Calculated properties

## 180° domain wall on the (11-20) plane in wurtzite GaN, (11-20) armchair IDB, ε_xx = ε_yy = +4% with z ∥ c
r2SCAN+rVV10 results
mean bond length of Ga (inside a domain): 1.985 Å
mean bond length of Ga (at the wall): 1.982 Å
mean bond length of Ga (at the moving wall's transition state): 1.996 Å

## gas-phase reaction V(SH)4 → V(SH)3 + SH
a collision-limit estimate on PBE0-D3(BJ) results
remark: not checked against measurements
log10 of an upper bound on the high-pressure rate constant in s⁻¹ (200 °C): -9.0
log10 of an upper bound on the high-pressure rate constant in s⁻¹ (300 °C): -4.2
log10 of an upper bound on the high-pressure rate constant in s⁻¹ (400 °C): -0.9

## dissociation of adsorbed SiFI into adsorbed SiI and an adsorbed F atom on Si-terminated IrSi(011) (axes b < a < c)
r2SCAN+rVV10//rev-vdW-DF2 results
remark: not checked against measurements; an adsorbate has partly split
reaction energy (each species adsorbed separately): 0.15 eV

## dissociative ionization of gas-phase SiF2ClI by electron impact to give SiF2Cl⁺ + I + 2e⁻
r2SCAN-D4//ωB97X-D3(BJ) results
remark: not checked against measurements
thermochemical threshold energy at 0 K: 11.89 eV

## Cu2O(100) with 5.6 bridging OH/nm² (model of native copper oxide), reaction O-H* + MoOCl4 → O-MoOCl3* + HCl, in-plane cell area 1.43 nm²
optB88-vdW//r2SCAN+rVV10 results
remark: r2SCAN+rVV10 missed its lab check on barriers; a spin crossing wasn't calculated; an electron probably moves on adsorption
activation barrier (from the adsorbed state): 0.65 eV

## O vacancy in amorphous In–Ga–Zn–O with a cation ratio In:Ga:Zn of 2:3:1
DD-PBE0 results
remark: a learned potential made the glass; not checked against measurements
standard deviation over samples of the transition level (+2/0, between each charge's most stable site): 0.09 eV

## hydroxylated bixbyite In2O3(111) (3.4 bridging OH nm⁻²) after exchange of 0.6 OH nm⁻² for Cl, 1.78 nm² slab cell
r2SCAN+rVV10 results
remark: from a provisional projection
mean ICOHP of the intact back bonds to O before the modification (surface In bonded to 1 Cl of the added atoms): -3.42 eV
mean ICOHP of the intact back bonds to O after the modification (surface In bonded to 1 Cl of the added atoms): -3.51 eV

## amorphous TiO2 with 4.1 OH/nm², reaction C5H13O2Si* + H2O → C5H14O3Si + H* at a full inhibitor layer of trimethoxy(propyl)silane (bound by Si(nPr)(OMe)3 + H* → SiC5H13O2* + CH4O; 2.0 per nm²), A = 1.46 nm², P = 10 Pa
transition-state theory on r2SCAN+rVV10 results
remark: this method missed its lab check on layers' densities and losses; one patch of a glass that a learned potential made; the reference surface relaxed to a lower form
log10 of the prefactor of the reaction from the adsorbed state in s⁻¹ (250 °C): 11.2
log10 of the rate constant of the reaction from the adsorbed state in s⁻¹ (250 °C): -4.3

## Zn2SiO4 with an amorphous structure, reaction Si-O + HF → Si-F + H-O of one molecule with one Si-O bond, one scissile bond (1.64 Å, chosen for a low TS), attacked Si center bound to 4 O, leaving-group O to 1 Si and 2 Zn at 108° and 125° to the scissile bond
transition-state theory on r2SCAN+rVV10 results
remark: not checked against measurements; a learned potential made the glass; other bonds change too; may be several orders of magnitude too high; the search is unsure in glasses with a metal; rough, as the saddle's unstable mode wasn't resolved; includes a lasting rearrangement of the glass; a higher saddle may lie on the way; no tunnelling or back reaction
log10 of the rate per bond in s⁻¹ (in equilibrium with the gas at 1 bar, 25 °C): 2.0

## isolated Ba⁰–Os⁰ atom pair, lowest state found, referenced to the free atoms
scalar-relativistic Hartree-Fock results
remark: not checked against measurements
interaction energy (0.4 Å apart): 8886.5 eV
interaction energy (0.45 Å apart): 6183.1 eV
interaction energy (0.5 Å apart): 4459.7 eV
interaction energy (0.6 Å apart): 2476.1 eV
interaction energy (0.7 Å apart): 1431.6 eV
interaction energy (0.8 Å apart): 856.8 eV

## Si0.5Ge0.5(100)-(2×1), with one Cl on each dimer atom, etch step (*Ge)2GeCl2 + Cl2(g) → (*Ge)GeCl3 + *GeCl (Cl2 breaking the Ge-Ge back bond; once the site has reacted with 1 Cl2), at a site where one Ge atom starts bonded to Cl at 2.14, Cl at 2.25, Ge at 2.43, Ge at 2.53 Å, 1.22 nm² cell
RPBE//r2SCAN+rVV10 results
remark: not checked against measurements; includes the strain of a crowded layer; one random arrangement of the alloy
adsorption energy before reaction (negative if bound): 0.12 eV
reaction energy (from the separated reactants to the product): -1.27 eV

## the reaction 2 MoOF4(g) + 3 HCHO(g) → Mo(s) + MoO2F2(g) + 3 CO(g) + 6 HF(g)
ωB97M-V with measured sublimation enthalpies results
remark: this method missed its lab check
reaction enthalpy at 298 K: 0.35 eV

## zinc-blende InP (space group F-43m), Li on In's site, in its lowest form at each charge
hybrid DFT (HSE06) results
relaxation volume (charge -2, Fermi level at the valence band top): -8.1 Å³
relaxation volume (charge -2, Fermi level at the conduction band bottom): -36.4 Å³
slope of the formation energy with tensile biaxial strain in the (001) plane (charge -2, Fermi level at the valence band top): 32 meV/%
slope of the formation energy with tensile strain under uniaxial stress along [110] (charge -2, Fermi level at the valence band top): 16 meV/%

## gaseous (diisopropylamino)silane (SiH3(NiPr2)), Si atom (bonded to 3 H and N), one molecule in free space
r2SCAN+rVV10 results
shortest bond length Si-H: 1.48 Å
longest bond length Si-H: 1.49 Å
bond length Si-N: 1.72 Å

## a shorted capacitor of polar (Pca21) Hf0.5Zr0.5O2 (001) between Mo(110) electrodes, 8 cation planes thick, ordered alloy, bcc Mo strained to fit the film, abrupt single-domain model, polarization counted from cubic fluorite, with 1/6 O added for each outermost cation at its top interface, at the bottom electrode
TASK on r2SCAN+rVV10 geometries results
remark: the same calculation in r2SCAN+rVV10 missed its lab check; includes any change in the interface's bonding
change in the electron barrier on polarization switching (pointing away from the electrode minus toward it): 0.11 eV

## a-Si3N4 with 4.3 NH2/nm² and 4.3 NH/nm², HCOOH adsorbed, A = 1.16 nm², P = 10 Pa
transition-state theory on optB88-vdW//r2SCAN+rVV10 results
remark: not checked against measurements; one patch of a glass that a learned potential made; the slab has a lower form
log10 of the equilibrium fractional coverage by the intact molecule, ignoring reactions (250 °C): -3.8